Calculations on a Sn_C center in 4H-SiC (4H polytype, hexagonal C site, neutral charge state, orientationally averaged) with HSE06 (partly with r2SCAN force constants) + T-matrix and Boltzmann transport (remark: the same calculation in r2SCAN missed its lab check; from a small supercell, whose images affect the defect strongly) yield a lattice contribution to the thermal conductivity at 300 K with 1 × 10¹⁷ defects per cm³ of 464 W/m·K, a lattice thermal conductivity (LTC) with 1 × 10^18 defects/cm^3 at T = 300 K of 424 W/m·K, a lattice heat conductivity for 1 × 10¹⁹ defects per cubic centimeter at 300 K of 318 W/m·K and a κ_latt(300 K) at a defect concentration of 1×10²⁰ cm⁻³ of 149 W/m·K.
Calculations on the reaction [C4H10O3P]* + Mo(CO)6 → [C4H10O3P]Mo(CO)5* + CO at a full inhibitor layer of butylphosphonic acid (bound by BuPO3H2 + OH* → PC4H10O3* + H2O; 5.4 per nm²), less one molecule per cell, on amorphous Al2O3 with 7.2 OH per nm² (1.11 nm² cell, gas at 10 Pa) with transition-state theory on ωB97M-V//r2SCAN+rVV10 (remark: not checked against measurements; no saddle was found; one patch of a glass that a learned potential made; the products lie above the transition state; the reference layer relaxed to a lower form; the slab has a lower form; with estimated vibrations) yield a log10 of the reactive sticking probability at 250 °C of -14.7.